Within r2SCAN meta-GGA, a Zn atom (bonded to 4 O; 3.75 Å from the defect) at an O vacancy (charge 0; the missing O was bonded to 4 Zn; nearest metals Zn at 1.7 Å, Zn at 1.9 Å, Zn at 1.9 Å, Zn at 3.0 Å and In at 3.4 Å) in a-InGaZnO (In:Ga:Zn = 1:1:4) (remark: not checked against measurements; a learned potential made the glass; with the core hole its sign may differ) is found to have an initial-state contribution to the Zn 1s binding energy shift from the average over Zn atoms in the defect-free film of 0.12 eV and an initial-state chemical shift of the Zn 1s XPS binding energy from the same atom's defect-free value of -0.09 eV.

Within r2SCAN meta-GGA, a Zn atom (neighbours O at 1.87, 1.95 and 1.96 Å; nearest metal Ga at 3.10 Å) in a-InGaZnO$_{4}$ (low density, 5.24 g/cc) (defect-free, melt-quenched sample 3) (remark: not checked against measurements; a learned potential made the glass) is found to have an initial-state contribution to the Zn 1s binding energy shift from the average over Zn atoms in the defect-free film of 0.80 eV.

Within r2SCAN meta-GGA, a Zn atom (bonded to 4 O; 2.53 Å from the defect) at interstitial H (charge -1; as H on metal; nearest metals Ga at 1.8 Å, In at 1.8 Å, Zn at 2.5 Å, In at 2.8 Å and Ga at 2.8 Å) in a-InGaZnO (In:Ga:Zn = 4:2:3) (remark: not checked against measurements; a learned potential made the glass; usually not the lowest form at this charge; without the cell's charged background, about 0.2 eV higher per unit of positive charge; with the core hole its sign may differ) is found to have an initial-state contribution to the Zn 1s binding energy shift from the average over Zn atoms in the defect-free film of 0.51 eV and an initial-state chemical shift of the Zn 1s XPS binding energy from the same atom's defect-free value of 0.27 eV.

A Zn atom (bonded to 4 O; 2.88 Å from the defect) at interstitial H (charge -1; as H on metal; nearest metals Ga at 1.6 Å, Ga at 2.5 Å, Zn at 2.8 Å, Zn at 2.9 Å and Zn at 3.4 Å) in amorphous In-Ga-Zn oxide (In:Ga:Zn = 1:3:2) was studied in r2SCAN meta-GGA (remark: not checked against measurements; a learned potential made the glass; usually not the lowest form at this charge; includes a lasting rearrangement of the glass; without the cell's charged background, about 0.2 eV higher per unit of positive charge; with the core hole its sign may differ), where its initial-state contribution to the Zn 1s binding energy shift from the average over Zn atoms in the defect-free film equals -0.40 eV and its initial-state chemical shift of the Zn 1s XPS binding energy from the same atom's defect-free value equals -0.06 eV.

Within r2SCAN meta-GGA, a Zn atom (bonded to 3 O; to 4 O without the defect; 2.73 Å from the defect) at interstitial H (charge -1; as H on metal; nearest metals Zn at 1.6 Å, Zn at 1.7 Å, Zn at 2.7 Å, Zn at 3.0 Å and Zn at 3.0 Å) in a-InGaZnO (In:Ga:Zn = 1:3:6) (remark: not checked against measurements; a learned potential made the glass; usually not the lowest form at this charge; without the cell's charged background, about 0.2 eV higher per unit of positive charge; with the core hole its sign may differ) is found to have an initial-state contribution to the Zn 1s binding energy shift from the average over Zn atoms in the defect-free film of 0.83 eV and an initial-state chemical shift of the Zn 1s XPS binding energy from the same atom's defect-free value of 0.13 eV.

A Zn atom (bonded to 4 O; 3.14 Å from the defect) at interstitial H (charge +1; as a hydroxyl; nearest metals Ga at 2.4 Å, Ga at 2.6 Å, In at 2.8 Å, Zn at 3.1 Å and In at 3.3 Å) in amorphous In-Ga-Zn oxide (In:Ga:Zn = 1:1:2) was studied in r2SCAN meta-GGA (remark: not checked against measurements; a learned potential made the glass; without the cell's charged background, about 0.2 eV higher per unit of positive charge; with the core hole its sign may differ), where its initial-state contribution to the Zn 1s binding energy shift from the average over Zn atoms in the defect-free film equals 0.23 eV and its initial-state chemical shift of the Zn 1s XPS binding energy from the same atom's defect-free value equals 0.10 eV.

Within r2SCAN meta-GGA, a Zn atom (bonded to 4 O; 3.13 Å from the defect) at interstitial H (charge -1; as a hydroxyl; nearest metals Zn at 2.3 Å, Zn at 2.6 Å, Zn at 2.6 Å, Zn at 2.6 Å and Zn at 2.7 Å) in amorphous In-Zn-O with In:Zn = 1:2 (remark: not checked against measurements; a learned potential made the glass; it may ionize in a larger cell; metals trap two of the electrons, and in HSE06 such forms are almost never as stable as charge +1; without the cell's charged background, about 0.2 eV higher per unit of positive charge; with the core hole its sign may differ) is found to have an initial-state contribution to the Zn 1s binding energy shift from the average over Zn atoms in the defect-free film of -0.03 eV and an initial-state chemical shift of the Zn 1s XPS binding energy from the same atom's defect-free value of 0.08 eV.

Within r2SCAN meta-GGA, a Zn atom (bonded to 4 O; 3.62 Å from the defect) at an O vacancy (charge +2; the missing O was bonded to 3 In and 1 Zn; nearest metals Zn at 1.7 Å, In at 2.6 Å, In at 2.7 Å, In at 2.8 Å and Zn at 3.2 Å) in amorphous In-Zn-O with In:Zn = 1:3 (remark: not checked against measurements; a learned potential made the glass; includes a lasting rearrangement of the glass; without the cell's charged background, about 0.2 eV higher per unit of positive charge; with the core hole its sign may differ) is found to have an initial-state contribution to the Zn 1s binding energy shift from the average over Zn atoms in the defect-free film of -0.23 eV and an initial-state chemical shift of the Zn 1s XPS binding energy from the same atom's defect-free value of -0.32 eV.

Within r2SCAN meta-GGA, a Zn atom (bonded to 4 O; 3.79 Å from the defect) at an O vacancy holding one H (charge +1; as H on metal; the missing O was bonded to 1 In and 4 Zn; nearest metals Zn at 1.8 Å, Zn at 2.2 Å, In at 2.2 Å, Zn at 2.6 Å and Zn at 2.7 Å) in amorphous In-Zn-O with In:Zn = 1:5 (remark: not checked against measurements; a learned potential made the glass; without the cell's charged background, about 0.2 eV higher per unit of positive charge; with the core hole its sign may differ) is found to have an initial-state contribution to the Zn 1s binding energy shift from the average over Zn atoms in the defect-free film of 0.21 eV and an initial-state chemical shift of the Zn 1s XPS binding energy from the same atom's defect-free value of -0.16 eV.

Within r2SCAN meta-GGA, a Zn atom (bonded to 4 O; to 5 O without the defect; 2.54 Å from the defect) at an O vacancy holding one H (charge +1; as H on metal; the missing O was bonded to 2 In, 1 Ga and 1 Zn; nearest metals In at 2.0 Å, In at 2.2 Å, Zn at 2.5 Å, Ga at 2.8 Å and Zn at 3.6 Å) in a-InGaZnO (In:Ga:Zn = 5:1:3) (remark: not checked against measurements; a learned potential made the glass; the structure isn't a minimum in HSE06; without the cell's charged background, about 0.2 eV higher per unit of positive charge; with the core hole its sign may differ) is found to have an initial-state contribution to the Zn 1s binding energy shift from the average over Zn atoms in the defect-free film of -0.05 eV and an initial-state chemical shift of the Zn 1s XPS binding energy from the same atom's defect-free value of 0.22 eV.

Within r2SCAN meta-GGA, a Zn atom (bonded to 5 O; 3.71 Å from the defect) at an O vacancy holding two H (charge +2; as one H on metal and a hydroxyl; the missing O was bonded to 2 In, 1 Ga and 1 Zn; nearest metals In at 2.0 Å, In at 2.2 Å, Ga at 2.2 Å, Zn at 2.9 Å and Ga at 3.4 Å) in a-InGaZnO (In:Ga:Zn = 3:1:2) (remark: not checked against measurements; a learned potential made the glass; without the cell's charged background, about 0.2 eV higher per unit of positive charge; with the core hole its sign may differ) is found to have an initial-state contribution to the Zn 1s binding energy shift from the average over Zn atoms in the defect-free film of 0.15 eV and an initial-state chemical shift of the Zn 1s XPS binding energy from the same atom's defect-free value of 0.03 eV.

A Zn atom (bonded to 3 O and 1 H; to 4 O without the defect; 1.84 Å from the defect) at an O vacancy holding one H (charge -1; as H on metal; the missing O was bonded to 4 Zn; nearest metals Zn at 1.8 Å, Zn at 1.8 Å, Zn at 2.2 Å, Zn at 2.7 Å and Zn at 3.3 Å) in amorphous Ga-Zn-O with Ga:Zn = 1:5 was studied in r2SCAN meta-GGA (remark: not checked against measurements; a learned potential made the glass; metals trap two of the electrons, and in HSE06 such forms are almost never as stable as charge +1; without the cell's charged background, about 0.2 eV higher per unit of positive charge; with the core hole its sign may differ), where its initial-state contribution to the Zn 1s binding energy shift from the average over Zn atoms in the defect-free film equals 0.82 eV and its initial-state chemical shift of the Zn 1s XPS binding energy from the same atom's defect-free value equals 0.78 eV.

Within r2SCAN meta-GGA, a Zn atom (bonded to 4 O; 3.73 Å from the defect) at an O vacancy (charge +2; the missing O was bonded to 2 In and 1 Zn; nearest metals In at 2.0 Å, In at 2.1 Å, Zn at 2.8 Å, Zn at 3.3 Å and Zn at 3.5 Å) in amorphous In-Zn-O with In:Zn = 1:1 (remark: not checked against measurements; a learned potential made the glass; without the cell's charged background, about 0.2 eV higher per unit of positive charge; with the core hole its sign may differ) is found to have an initial-state contribution to the Zn 1s binding energy shift from the average over Zn atoms in the defect-free film of 0.09 eV and an initial-state chemical shift of the Zn 1s XPS binding energy from the same atom's defect-free value of 0.00 eV.

Within r2SCAN meta-GGA, a Zn atom (bonded to 4 O; 3.03 Å from the defect) at an O vacancy holding one H (charge -1; as H on metal; the missing O was bonded to 1 Ga and 3 Zn; nearest metals Ga at 1.5 Å, Zn at 1.7 Å, Zn at 1.8 Å, Zn at 2.0 Å and Ga at 3.3 Å) in amorphous Ga-Zn oxide (Ga:Zn = 1:1) (remark: not checked against measurements; a learned potential made the glass; metals trap two of the electrons, and in HSE06 such forms are almost never as stable as charge +1; without the cell's charged background, about 0.2 eV higher per unit of positive charge; with the core hole its sign may differ) is found to have an initial-state contribution to the Zn 1s binding energy shift from the average over Zn atoms in the defect-free film of -0.27 eV and an initial-state chemical shift of the Zn 1s XPS binding energy from the same atom's defect-free value of -0.09 eV.

A Zn atom (bonded to 4 O; to 3 O without the defect; 2.54 Å from the defect) at interstitial H (charge -1; as a hydroxyl; nearest metals Zn at 2.3 Å, In at 2.5 Å, Zn at 2.5 Å, In at 2.6 Å and Ga at 2.7 Å) in a-InGaZnO (In:Ga:Zn = 2:1:2) was studied in r2SCAN meta-GGA (remark: not checked against measurements; a learned potential made the glass; it may ionize in a larger cell; metals trap two of the electrons, and in HSE06 such forms are almost never as stable as charge +1; includes a lasting rearrangement of the glass; without the cell's charged background, about 0.2 eV higher per unit of positive charge; with the core hole its sign may differ), where its initial-state contribution to the Zn 1s binding energy shift from the average over Zn atoms in the defect-free film equals -0.52 eV and its initial-state chemical shift of the Zn 1s XPS binding energy from the same atom's defect-free value equals -0.78 eV.

A Zn atom (bonded to 4 O; 3.43 Å from the defect) at an O vacancy (charge +2; the missing O was bonded to 3 In and 1 Zn; nearest metals In at 2.2 Å, In at 2.6 Å, Zn at 2.7 Å, In at 2.7 Å and In at 3.3 Å) in amorphous In-Ga-Zn oxide (In:Ga:Zn = 2:1:1) was studied in r2SCAN meta-GGA (remark: not checked against measurements; a learned potential made the glass; includes a lasting rearrangement of the glass; without the cell's charged background, about 0.2 eV higher per unit of positive charge; with the core hole its sign may differ), where its initial-state contribution to the Zn 1s binding energy shift from the average over Zn atoms in the defect-free film equals -0.11 eV and its initial-state chemical shift of the Zn 1s XPS binding energy from the same atom's defect-free value equals 0.27 eV.